Calculated properties

With r²SCAN, we obtain for a crystalline TaAlN2/a-Al2O3 gate stack, with 7 interfacial O atoms per nm² (remark: a learned potential made the glass) a vacuum work function of the separated metal slab of 5.725 eV.
Calculations on the ScRh/4H-SiC(000-1) interface with r2SCAN with HSE06 band edges (remark: this method failed its lab check) yield an n-type barrier height of 1.78 eV and a p-type barrier height of 1.35 eV.
With r²SCAN, we obtain for crystalline TaAlC2 on amorphous HfO2 with 7 O/nm² between them (remark: a learned potential made the glass) a vacuum work function of the separated metal slab of 5.498 eV.
With r2SCAN+rVV10 with HSE06 band edges, we obtain for P3121 AlPO4(0001) on P4/mmm Ca3BN3(110) a valence-band edge of AlPO4 above that of Ca3BN3 of -5.30 eV and a conduction-band edge of AlPO4 above that of Ca3BN3 of 1.25 eV.
With r²SCAN, we obtain for the ErSi/Si(110) interface, with interfacial Pt an interfacial energy γ of 0.41 J m⁻².
Calculations on a rhombohedral PdCoO2(01-12)/cubic BN(110) junction with r2SCAN+rVV10 yield a shortest interatomic distance across the interface of 1.48 Å and an interfacial dipole energy of -0.65 eV.
With r2SCAN+rVV10, we obtain for a cubic NdMg2(110)/tetragonal LaCuOSe(100) junction a shortest interatomic distance across the interface of 2.28 Å and an interfacial dipole energy of 0.28 eV.
Calculations on tetragonal Sr4As2O(001) grown on cubic Mg3P2(110) with r2SCAN+rVV10 with HSE06 band edges yield a valence-band edge of Sr4As2O above that of Mg3P2 of 0.92 eV and a conduction-band edge of Sr4As2O above that of Mg3P2 of 0.43 eV.